Compound, Case, Theory, Remark, Result
bare Cu(100), "reaction WCl5 → WCl4* + Cl* (dissociative adsorption), 1.01 nm² cell", RPBE//r2SCAN+rVV10, not checked against measurements, "adsorption energy before reaction (negative if bound) -0.68 eV; reaction energy (from the separated reactants to the product) -0.60 eV; reaction energy (from the separated reactants to the product, at the best site found) -0.93 eV"
clean In0.5Ga0.5As(110) surface, "etch step *In + *AsH2 + HF(g) → *In-F + AsH3(g) (HF turning AsH2 into AsH3, with its F going to In; once the site has reacted with 2 HF), computational cell spanning 1.46 nm² in the surface plane", r2SCAN+rVV10, not checked against measurements; the alloy is an ordered stand-in, "adsorption energy before reaction (negative if bound) -0.62 eV; reaction energy (from the separated reactants to the separated products) -0.06 eV; reaction energy (from the separated reactants to the adsorbed products, before desorption) -1.05 eV; desorption energy of the gaseous product 0.99 eV"
"hydroxylated monoclinic ZrO2(001), with 7.5 bridging OH per nm²", "reaction O-Ti(OiPr)3* + H2O → O-Ti(OH)(OiPr)2* + iPrOH (co-reactant's ligand exchange; following O-H* + Ti(OiPr)4 → O-Ti(OiPr)3* + iPrOH; the grafted Ti is bonded to two O and one OH of the surface), calculated in a cell of 1.07 square nanometers", rev-vdW-DF2//r2SCAN+rVV10, not checked against measurements, "adsorption energy before reaction (negative if bound) -0.85 eV; reaction energy (from the separated reactants to the separated products) 0.30 eV; reaction energy (from the separated reactants to the adsorbed products, before desorption) -0.60 eV; desorption energy of the gaseous product 0.90 eV"
Ge(111):H with one H bonded to each outermost Ge, "reaction Ge-H* + InMe3 → Ge-InMe2* + CH4 (ligand exchange on a hydrogen-ended surface), cell cross-section 1.25 nm² parallel to the surface", RPBE//r2SCAN+rVV10, not checked against measurements, "adsorption energy before reaction (negative if bound) 0.17 eV; reaction energy (from the separated reactants to the separated products) -1.09 eV; reaction energy (from the separated reactants to the adsorbed products, before desorption) -0.93 eV; desorption energy of the gaseous product -0.16 eV"
wurtzite-phase ZnO(0001) ALD starting surface with 5.6 bridging hydroxyls (OH) per nm², "reaction O-ZnMe* + H2O → O-Zn(OH)* + CH4 (co-reactant's ligand exchange; following O-H* + ZnMe2 → O-ZnMe* + CH4; the grafted Zn is bonded to one O and one OH of the surface), cell cross-section 1.08 nm² parallel to the surface", r2SCAN+rVV10, not checked against measurements; the polar slab has an unscreened field, "adsorption energy before reaction (negative if bound) -1.22 eV; reaction energy (from the separated reactants to the separated products) -0.93 eV; reaction energy (from the separated reactants to the adsorbed products, before desorption) -1.11 eV; desorption energy of the gaseous product 0.18 eV"
H-terminated Si(100)-(2×1) (one H per dimer atom), "etch step (*Si)2(*SiH)Si• + C2F6(g) → (*Si)2(*SiH)SiF + CF3(CF2)(g) (the dangling bond taking F from C2F6), computational cell spanning 1.18 nm² in the surface plane", RPBE//r2SCAN+rVV10, not checked against measurements, "adsorption energy before reaction (negative if bound) 0.18 eV; reaction energy (from the separated reactants to the separated products) -0.51 eV; reaction energy (from the separated reactants to the adsorbed products, before desorption) -0.37 eV; desorption energy of the gaseous product -0.14 eV"
"α-AlF3(01-12), 5c site", "ligand transfer F* + HCl → Cl* + HF, which hands Cl to a top Al atom (originally bonded to 5 F), simulation cell with a 1.92 nm² cross-section parallel to the surface", rev-vdW-DF2//r2SCAN+rVV10, not checked against measurements, adsorption energy before reaction (negative if bound) -0.94 eV
bare a-InGaZnO4, "reaction SiH2Cl2 → SiH2Cl* + Cl* (dissociative adsorption), calculated in a cell of 1.16 square nanometers", RPBE//r2SCAN+rVV10, not checked against measurements; one patch of a glass that a learned potential made, adsorption energy before reaction (negative if bound) -0.30 eV
clean GaAs(110) surface, "reaction Al(CH3)3(g) → Al(CH3)2* + CH3* (dissociative adsorption; Al(CH3)2 goes to the Ga atom and CH3 to the As atom) at two top atoms that face each other across a trough (bare Ga and bare As), cell cross-section 1.35 nm² parallel to the surface", RPBE//r2SCAN+rVV10, not checked against measurements, adsorption energy before reaction (negative if bound) 0.01 eV; reaction energy (from the separated reactants to the product) 0.96 eV
otherwise H-covered 3C-SiC(001)-2×1, "reaction SiHCl3(g) → SiCl3* + H* (dissociative adsorption) at the two atoms of one dimer (bare Si and bare Si), cell cross-section 1.52 nm² parallel to the surface", HSE06-D3(BJ)//r2SCAN+rVV10, not checked against measurements, adsorption energy before reaction (negative if bound) -0.76 eV; reaction energy (from the separated reactants to the product) -3.28 eV
H-terminated AlN(0001) apart from the reaction site, "reaction Al(CH3)3(g) + NH2* → NH(Al(CH3)2)* + CH4(g) (exchange with a surface group; the two bonds swap partners) at a surface Al atom, θ(H) = 3/4, H adsorbed on a neighbouring Al atom, in-plane cell area 1.00 nm²", RPBE//r2SCAN+rVV10, not checked against measurements; the surface rearranged as it relaxed, adsorption energy before reaction (negative if bound) -0.65 eV
amorphous Si3N4 surface terminated with 4.3 NH2 and 4.3 NH per nm², "etch step (*N)2(*NH)Si(OH) + H2O(g) → (*N)(*NH)Si(OH)2 + *NH (H2O breaking the Si-N back bond (to *N), with a neighbouring group of the surface as the proton's relay), Si site with initial bond lengths Si-O 1.64 Å and Si-N 1.71, 1.79, 1.86 Å, breaking the 1.86 Å bond, 1.16 nm² cell", rev-vdW-DF2//r2SCAN+rVV10, "not checked against measurements; one patch of a glass that a learned potential made; one site of one small amorphous model; the surface is metastable, as it has a lower form", adsorption energy before reaction (negative if bound) -0.66 eV
otherwise clean (110)-oriented AlSb surface, "reaction PH3(g) + CH3* → PH2* + CH4(g) (exchange with a surface group; the molecule's H atom bonds to the surface group's C atom, and the rest of the molecule stays on the surface) at a surface Al atom, H bonded to a neighbouring Sb, A = 1.61 nm² per cell", ωB97M-V//r2SCAN+rVV10, not checked against measurements, "adsorption energy before reaction (negative if bound) -1.06 eV; reaction energy (from the separated reactants to the separated products) -0.27 eV; reaction energy (from the separated reactants to the adsorbed products, before desorption) -0.58 eV; desorption energy of the gaseous product 0.31 eV"
clean amorphous Al2O3 surface, "ligand transfer O* + TiF4 → O-TiF3* + F*, which hands F to a top Al atom (originally bonded to 3 O), simulation cell with a 1.11 nm² cross-section parallel to the surface", ωB97M-V//r2SCAN+rVV10, not checked against measurements; one patch of a glass that a learned potential made, adsorption energy before reaction (negative if bound) -2.62 eV
α-cristobalite SiO2(101) with 4.9 single silanols per nm², "reaction O-BEt2* + NH3 → O-BEt(NH2)* + C2H6 (co-reactant's ligand exchange; following O-H* + BEt3 → O-BEt2* + C2H6; the grafted B is bonded to one O of the surface), 1.63 nm² cell", r2SCAN+rVV10, not checked against measurements, "adsorption energy before reaction (negative if bound) -0.89 eV; reaction energy (from the separated reactants to the separated products) -1.21 eV; reaction energy (from the separated reactants to the separated products, at the best site found) -1.32 eV; reaction energy (from the separated reactants to the adsorbed products, before desorption) -1.19 eV; desorption energy of the gaseous product -0.02 eV"
clean InP(110) surface, "reaction Ga(C2H5)3(g) → Ga(C2H5)2* + C2H5* (dissociative adsorption; Ga(C2H5)2 goes to the P atom and C2H5 to the In atom) at two top atoms that face each other across a trough (bare In and bare P), cell cross-section 1.47 nm² parallel to the surface", RPBE//r2SCAN+rVV10, not checked against measurements, adsorption energy before reaction (negative if bound) 0.10 eV; reaction energy (from the separated reactants to the product) 0.14 eV